DFT results

crystal & space group & system & theory & result \\
\hline
CaYRu4Si4 & P4/mmm & - & anisotropic Eliashberg theory in r²SCAN & anisotropic Migdal–Eliashberg critical temperature T$_{c}$ calculated with r²SCAN 0.0 K \\
FrUTaO$_{6}$ & Pnma & temperature: 300 & Boltzmann equation in r²SCAN & isotropic average of the lattice thermal conductivity at 300 K at the r2SCAN level 1.61 W/(m·K); r2SCAN BTE phonon thermal conductivity κ$_{ph}$ in the direction of poorest heat conduction at 300 K 1.55 W/(m·K); ratio of largest to smallest principal lattice thermal conductivity at 300 K from the phonon Boltzmann equation at the r²SCAN level 1.07; r2SCAN average phonon linewidth-to-frequency ratio at 300 K 3.4 %; relative coherence contribution to the lattice thermal conductivity at 300 K (BTE, r2SCAN) 30 % \\
NaB$_{2}$P$_{2}$ & Pmm2 & - & r²SCAN, for the best-conducting or the mean polarisation & lowest plasmon energy for the electric field along the most conductive direction or averaged over directions 2.21 eV \\
HfTiNi & Ima2 & - & r²SCAN & ΔH$_{f}$ -0.30 eV/atom \\
NiSi$_{2}$P$_{3}$ & Imm2 & - & r²SCAN, quasi-harmonic to first order & α$_{V}$/3 at 300 K (r2SCAN) 4.2 ppm/K; r2SCAN average linear TEC in the range 300–1000 K 5.5 ppm/K; r2SCAN-calculated mean Grüneisen constant at 300 K 0.72; r2SCAN thermal pressure coefficient at 300 K 1.43 MPa/K \\
L21 YAu$_{2}$In & - & - & r²SCAN & ρ$_{calc}$ 11.82 g cm⁻³; E$_{coh}$ 4.12 eV/atom; N(E$_{F}$) 0.391 per eV per atom \\
Na2MgZnP2 & Ibam & - & r²SCAN+rVV10 & calculated Kane energy E$_{P}$ of the lowest direct interband transition 6.52 eV; calculated optical absorption edge minus bandgap 0.20 eV \\
KCaBO$_{3}$ & C2/m & - & a learned potential, which relaxed it where DFT didn't & volume after relaxation with a machine-learning potential only 13.30 Å³/atom; formation energy (MLIP relaxation, no DFT) -2.867 eV/atom; distance to the convex hull for the structure optimised solely with a machine-learnt potential -14 meV atom⁻¹ \\
ScO(OH)·H$_{2}$O & Pmn2$_{1}$ & - & r²SCAN+D4 & volume 10.6 Å³/atom \\
RaBa$_{3}$Nb$_{4}$O$_{14}$ & P2$_{1}$ & - & r²SCAN, an upper bound & E$_{nonpolar}$ − E$_{polar}$ 7.1 meV atom⁻¹; barrier height ΔE for switching the polarization from +P to −P 7.1 meV atom⁻¹ \\
NaBaGe$_{3}$Te & Cmcm & - & r²SCAN+rVV10 & volume 29.2 Å³/atom \\
Nb$_{2}$N$_{3}$ & P$\bar{4}$m2 & - & r²SCAN & smallest principal plasma frequency ħω_p 2.14 eV; flat-surface absorptance averaged over the solar spectrum 60 %; light transmittance τ$_{v}$ of a layer of thickness 200 nm under daylight illumination 0.0 % \\
Be$_{2}$B$_{3}$P$_{7}$O$_{24}$ & P2/c & - & r²SCAN+rVV10 & lowest zone-center optical phonon frequency 85 1/cm; highest Γ-point phonon frequency including LO–TO splitting 1369 1/cm \\
LiSr$_{2}$CoH$_{6}$ & Fm$\bar{3}$m & - & r²SCAN+rVV10 & volume 10.4 Å³/atom \\
Cs2NaGaF6 & R-3m & - & r²SCAN+rVV10 & static dielectric constant κ 6.0 \\
RuO$_{2}$ & P4$_{2}$/mnm & - & linear response in PBEsol & dimensionless e-ph coupling constant 0.93 \\